formula, system, method, remark, min E_seg vs. substitutional solute in bulk NiSi (E_seg < 0: segregation favored) [eV]
Cu on the Ni site at the (110) twin boundary in MnP-type NiSi, 0.68 nm² per solute atom, r2SCAN, not checked against measurements, -0.27